AgBiAsI [Pm], at 1.5 GPa
functional: PET-OMat-S (machine-learned potential)
mean atomic volume: 27.8 Å³/atom

TiMoRu3Co3 [Pm]
functional: SevenNet-l3i5 (machine-learned potential)
bulk modulus B: 240 GPa

potassium tetrafluoronickelate (K2NiF4) [I4/mmm], +4.5% [100]/[001] shear strain
functional: PBE+U
maximum atom-resolved spin moment: 1.792 μ_B
measured: unstrained K2NiF4 (K2NiF4 type, I4/mmm): ordered moment 2 μB (for Ni)

Ir3Co5Si8 [Cm]
functional: optB88-vdW
DOS near E_F (about ±0.4 eV): 0.446 states/eV per atom
spin polarization P close to the Fermi level: -3.23 %
maximum atom-resolved spin moment: 0.383 μ_B

AlNbSb2Cl2 [P2/m], in the AlNbAs2Cl2 lattice
functional: rev-vdW-DF2
DOS near E_F (about ±0.2 eV): 0.537 states/eV per atom

AgIn [R-3m], +2% biaxial strain in the (0001) plane
functional: PET-MAD-S 1.6 (machine-learned potential)
energy relative to the unstrained structure: 3.135 meV per atom
average in-plane stress (σ_xx + σ_yy)/2 (tensile > 0): 1.218 GPa

CoPtNi2Si4 [Pm], uniaxial strain ∥ [001]: +2%, transverse dimensions constant
functional: SevenNet-l3i5 (machine-learned potential)
energy relative to the unstrained structure: 2.933 meV per atom
tension-positive uniaxial stress: 3.627 GPa

ScYN2 [P4/mmm]
functional: WC
lowest zone-center optical phonon frequency (negative if imaginary): -129.9 cm^-1